First-principles data

Compound & Space group & System & Theory & Result & lab value \\
\hline
ordered YSe0.75S0.25 & No. 65 & - & r2SCAN & mean atomic volume 23.3 Å³ per atom & - \\
Ba2InGa3 & Cm & - & r2SCAN & N_5d(E_F) of Ba in states/(eV·Ba atom) 0.13; N_5s(E_F) of In in states/(eV·In atom) 0.023; N_5p(E_F) of In in states/(eV·In atom) 0.12; N_4s(E_F) of Ga in states/(eV·Ga atom) 0.033; N_4p(E_F) of Ga in states/(eV·Ga atom) 0.12 & - \\
PaVCo2H6 & No. 166 & - & r2SCAN & mean ε2 over 800–2500 nm (interband only, no Drude term) 19 & - \\
BeGeBr4 & No. 63 & - & HSE06 & calculated VBM–CBM gap 4.00 eV & - \\
LaSe2 & Pma2 & - & r2SCAN+rVV10 & minimum Se–Se interatomic distance 2.70 Å; minimum La–Se interatomic distance 3.00 Å & - \\
helvine (Be3Mn4Si3O12S) & - & - & r2SCAN+U & minimum Be–O interatomic distance 1.63 Å; minimum Si–O interatomic distance 1.63 Å; minimum Mn–O interatomic distance 2.07 Å; minimum Mn–S interatomic distance 2.46 Å & - \\
Fe2TiO4 & No. 15 & - & r2SCAN+U & modulus of rigidity 49.3 GPa; E 134 GPa; negative ratio of transverse to axial strain 0.36; density ρ 4.74 g cm⁻³; bulk modulus under hydrostatic loading 162 GPa; universal elastic anisotropy (A_U) 2.2 & Fe2TiO4 (spinel, Fd-3m): bulk modulus 121 GPa; Fe2TiO4 (ulvöspinel, Fd-3m): density 4.8 g/cm³ \\
KNp(SO4)2 & No. 2 & 237Np Mössbauer spectrum & r2SCAN & δ_IS (Np, rel. to NpAl2) 38 mm/s & - \\
Zr6PdAs2 & No. 189 & - & r2SCAN & unscreened plasma energy of the conduction electrons 3.26 eV; unscreened plasma energy (minimum over polarisation directions) 2.33 eV; lowest plasmon energy 17.46 eV; absorptance averaged over the solar spectrum in the opaque limit 42 %; visible light transmission (VLT) through a 10 nm film 22 %; width of the photon-energy range with hyperbolic dispersion 0.00 eV & - \\
La2Cu7Zn3 & No. 10 & - & r2SCAN & unscreened plasma energy of the conduction electrons 4.57 eV; unscreened plasma energy (minimum over polarisation directions) 3.71 eV; lowest plasmon energy 12.17 eV; −ε′/ε″ (633 nm) 1.4; absorptance averaged over the solar spectrum in the opaque limit 30 %; visible light transmission (VLT) through a 10 nm film 43 % & - \\
La3Ni8Au & No. 160 & - & r2SCAN & ħω_p 1.83 eV; root mean square (RMS) electron velocity on the Fermi surface 1.94 ×10⁵ m/s; ρλ 29.9 ×10⁻¹⁶ Ω m²; lowest plasma frequency ω_p 1.68 eV; max. plasma freq. 1.90 eV; product of resistivity and electron mean free path along the most favourable axis 27.5 ×10⁻¹⁶ Ω m² & - \\
Pa6BCl15 & No. 229 & - & r2SCAN+rVV10 & mean atomic volume 28.0 Å³ per atom & - \\
Ge3O4 & No. 135 & - & r2SCAN & m_n* parallel to the (001) plane 0.39 m0; electron effective mass m_e* along the c direction 0.40 m0 & - \\
Li2Pb3Cl8 & No. 12 & - & r2SCAN shifted to the HSE06 gap+SOC & refractive index n (λ → ∞) 1.95; high-frequency dielectric constant 3.81; refractive index at 589 nm 2.02; double refraction at long wavelengths 0.072; optical birefringence at 589 nm 0.081; ν_d 19 & - \\
BiSn4Se7 & No. 8 & - & r2SCAN+rVV10 & density of states at the Fermi level with spin-orbit coupling 0.38 per eV per atom & - \\
In2WO6 & No. 19 & - & r2SCAN & density-of-states mass of conduction electrons 2.4 m0; effective conduction band density of states (300 K) 9.1e+19 cm⁻³; energy of the next conduction band above the lowest one 0.00 eV; effective hole mass 7.6 m0; hole density-of-states effective mass 11 m0; effective DOS N_v (T = 300 K) 8.7e+20 cm⁻³ & - \\